Computed values

Crystal, Symmetry, System, Theory, Remark, Result
HfZrS3Se, C2/m, "sheet, 1 layer", rVV10, -, electron affinity 5.35 eV
Mo1 Pd3, I4/mmm, "(100) surface, t_film = 3.8 Å", rev-vdW-DF2, -, calculated band gap 0.00 eV
Ag3 Al3 Cu1, I4mm, -, MACE-MPA-0 (machine-learned potential), doubtful: it relaxed to a cell whose proportions differ from the given one's by over 8%, energy of formation -0.05 eV/atom
CsScS2, R3m, "P substituting for S (site 2 of 2), 1 in 14", r2SCAN meta-GGA, -, net spin moment of the cell 1 μB; largest spin moment on one atom 0.493 μB
Ba3NiO4, R-3c, "Sn substituting for Ni, 1 in 4", DFT (PBEsol), -, net spin moment of the cell 6 μB; largest spin moment on one atom 1.234 μB
Hg1 I4 Sn1 Tl2, C2/m, "(010) surface, t_film = 9.3 Å", MACE-MPA-0 (machine-learned potential), -, surface energy 0.09 J/m2
CsCl-type RhIn, -, "Al-for-In substitution (Al_In), 1 in every 16 substituted", DFT (PBEsol), -, substitution energy -0.86 eV
Cd1 S1 Te2 Zn2, C222, "neutral Cd on the Zn site (Cd_Zn), 24 atoms per supercell", LC-ωPBE, -, calculated widest gap near the Fermi level 5.120 eV; calculated gap between filled and empty levels 5.120 eV